- V-substituted 2H-MoSe2 (P63/mmc, 12.5% of the Mo sublattice, 2.0×10²¹ dopants/cm³), bulk layered crystal, periodic array of neutral dopants, at the undoped r2SCAN+rVV10 lattice, no spin-orbit coupling: LAK on r2SCAN+rVV10 geometries (remark: not checked against measurements) mean energy of the majority-spin V d level in the valence band (above the valence band edge) -0.780 eV, bottom of the majority-spin V d level in the valence band (above the valence band edge) -1.09 eV, top of the majority-spin V d level in the valence band (above the valence band edge) -0.190 eV, filling of the majority-spin V d level in the valence band 96 %, share on V of the majority-spin V d level in the valence band 30 %